formula	system	functional	remark	result
AbA AbA-stacked WS₂ bilayer at 0° twist	under a vertical pressure of 2 GPa, sites lettered from the bottom, anions in capitals	optB86b-vdW	not checked against measurements; sensitive to the choice of valence shells	GSFE (enthalpy) w.r.t. AbA BcB stacking 127.38 meV per unit cell; perpendicular distance between facing atomic planes of neighbouring layers 3.425 Å
a parallel bilayer of H-MoTe2 midway between AbA BcB and AbA CaC stacking	under a vertical pressure of 2 GPa, sites lettered from the bottom, anions in capitals	rev-vdW-DF2	not checked against measurements; sensitive to the choice of valence shells	GSFE (enthalpy) w.r.t. AbA BcB stacking 41.84 meV per unit cell; perpendicular distance between facing atomic planes of neighbouring layers 3.334 Å
parallel bilayer of MoSe2 with its upper layer shifted 1/6 of the cell's long diagonal from AbA AbA stacking	under a vertical pressure of 1 GPa, sites lettered from the bottom, anions in capitals, AbA BcB is at 1/3	r2SCAN+rVV10	not checked against measurements	GSFE (enthalpy) w.r.t. AbA BcB stacking 65.46 meV per unit cell; perpendicular distance between facing atomic planes of neighbouring layers 3.461 Å; electrostatic potential difference (vacuum above minus vacuum below) -11.3 mV
AbA AbA-stacked MoS₂ bilayer at 0° twist	under a vertical pressure of 4 GPa, sites lettered from the bottom, anions in capitals	r2SCAN+rVV10	not checked against measurements	GSFE (enthalpy) w.r.t. AbA BcB stacking 191.61 meV per unit cell; perpendicular distance between facing atomic planes of neighbouring layers 3.328 Å